Computed values

formula & system & method & remark & result \\
\hline
clean Ru(0001) & reaction HfCp(NMe2)3 → Hf(C5H5)(NMe2)2* + NMe2* (HfCp(NMe2)3 = (cyclopentadienyl)tris(dimethylamido)hafnium) at a full inhibitor layer of acetic acid (bound by AcOH → C2H3O2* + ½ H2; 7.6 per nm²), 1.57 nm² supercell & r2SCAN+rVV10 & not checked against measurements; a structure isn't fully relaxed; a surface atom is drawn up, over an unknown barrier; from a constrained structure, not a true saddle & saddle-point energy relative to the isolated reactants 6.68 eV; surface reaction barrier starting from the adsorbed state 7.28 eV; TS energy on the inhibited surface relative to that on the uninhibited surface, each at its best site 9.17 eV \\
SiO$_2$(101) (α-cristobalite, 4.9 single SiOH/nm²) & reaction O-H* + MoO2Cl2 → O-MoO2Cl* + HCl at a full inhibitor layer of (dimethylamino)trimethylsilane (bound by SiMe3(NMe2) + H* → SiC3H9* + C2H7N; 2.5 per nm²), 1.63 nm² supercell & ωB97M-V//r2SCAN+rVV10 & not checked against measurements & saddle-point energy relative to the isolated reactants 0.59 eV; surface reaction barrier starting from the adsorbed state 1.01 eV; energy of the adsorbed products relative to the separated reactants 0.00 eV; overall reaction energy, separated reactants to separated products -0.03 eV \\
amorphous Si3N4 with 4.3 NH2 and 4.3 NH per nm² & reaction N-H* + Ru(tmm)(CO)3 → N-Ru(CO)3(tmm·H)* (Ru(tmm)(CO)3 = tricarbonyl(trimethylenemethane)ruthenium) at a full inhibitor layer of benzoic acid (bound by PhCOOH + NH2* → C7H5O2* + NH3; 4.3 per nm²), 1.16 nm² cell & optB88-vdW//r2SCAN+rVV10 & not checked against measurements; from a constrained structure, not a true saddle; its edge-sharing tetrahedra may be unusually reactive; one patch of a glass that a learned potential made; the slab has a lower form & saddle-point energy relative to the isolated reactants 4.33 eV; surface reaction barrier starting from the adsorbed state 5.00 eV; TS energy on the inhibited surface relative to that on the uninhibited surface, each at its best site 4.19 eV \\
amorphous HfO$_2$ surface bearing 6.7 OH groups per nm² & reaction MoCl5 → MoCl4* + Cl* at a full inhibitor layer of aniline (bound by aniline + OH* → C6H6N* + H2O; 4.2 per nm²), less one molecule per cell,, 1.19 nm² supercell & optB88-vdW//r2SCAN+rVV10 & not checked against measurements; from a constrained structure, not a true saddle; one patch of a glass that a learned potential made & saddle-point energy relative to the isolated reactants -0.99 eV; surface reaction barrier starting from the adsorbed state 0.60 eV; TS energy on the inhibited surface relative to that on the uninhibited surface, each at its best site 1.38 eV \\
bare W(110) & reaction Zr(NMe2)4 → C8H23N4Zr* + H* (by C-H scission; Zr(NMe2)4 = tetrakis(dimethylamido)zirconium) at a full inhibitor layer of butanethiol (bound by BuSH → C4H9* + S* + ½ H2; 2.7 per nm²), 1.48 nm² cell & optB88-vdW//r2SCAN+rVV10 & not checked against measurements & saddle-point energy relative to the isolated reactants -0.43 eV; surface reaction barrier starting from the adsorbed state 0.54 eV; TS energy on the inhibited surface relative to that on the uninhibited surface, each at its best site 2.65 eV; energy of the adsorbed products relative to the separated reactants -0.95 eV \\
clean Cu(111) & reaction Ru(tmm)(CO)3 → Ru(tmm)(CO)2* + CO* (Ru(tmm)(CO)3 = tricarbonyl(trimethylenemethane)ruthenium) at a full inhibitor layer of pivalic acid (bound by tBuCOOH → C5H9O2* + ½ H2; 3.4 per nm²), 1.48 nm² supercell & r2SCAN+rVV10 & not checked against measurements; an unconfirmed saddle; the inhibitors move aside, over an unknown barrier & saddle-point energy relative to the isolated reactants 1.52 eV; surface reaction barrier starting from the adsorbed state 1.98 eV; TS energy on the inhibited surface relative to that on the uninhibited surface, each at its best site 2.27 eV \\
amorphous Al2O3 with 7.2 OH per nm² & reaction O-H* + MoO2Cl2 → O-MoO2Cl* + HCl at a full inhibitor layer of CF3COOH (bound by CF3COOH + OH* → C2O2F3* + H2O; 3.6 per nm²), less one molecule per cell,, 1.11 nm² cell & optB88-vdW//r2SCAN+rVV10 & not checked against measurements; one patch of a glass that a learned potential made; the slab has a lower form & saddle-point energy relative to the isolated reactants -0.28 eV; surface reaction barrier starting from the adsorbed state 0.88 eV; energy of the adsorbed products relative to the separated reactants -0.65 eV; overall reaction energy, separated reactants to separated products -0.21 eV \\